Computed values

At the DFT-r2SCAN level, an In atom (neighbours O at 2.08, 2.11, 2.27 and 2.39 Å; nearest metal Ga at 3.07 Å; 2.01 Å from the defect) with the most spin in its sphere at an O vacancy (charge +1; the missing O was bonded to 3 In and 1 Ga; nearest metals In at 2.0 Å, In at 2.3 Å, In at 2.5 Å, Ga at 2.7 Å and Zn at 3.5 Å) in amorphous InGaZnO4 of low density (4.75 g/cm³) (remark: a learned potential made the glass; this form is never the stable one in HSE06) shows a s-like net spin within the atom's PAW radius of 0.120 electrons, a p-projected spin density integrated over the atomic PAW sphere of 0.071 electrons and a l = 2 spin population in the atom's PAW augmentation sphere of 0.004 electrons.

At the DFT-r2SCAN level, a Ga atom (neighbours O at 1.83, 1.84 and 1.93 Å; H at 1.63 Å; nearest metal In at 2.93 Å; 1.63 Å from the defect) at an O vacancy holding one H (charge 0; as H on metal; the missing O was bonded to 1 In and 2 Ga; nearest metals In at 1.9 Å, Ga at 2.0 Å, Ga at 2.3 Å, Ga at 3.2 Å and Ga at 3.6 Å) in amorphous In-Ga-O with In:Ga = 1:5 (remark: a learned potential made the glass; this form is never the stable one in HSE06) shows a s-like net spin within the atom's PAW radius of 0.025 electrons, a p-projected spin density integrated over the atomic PAW sphere of 0.040 electrons and a l = 2 spin population in the atom's PAW augmentation sphere of 0.008 electrons.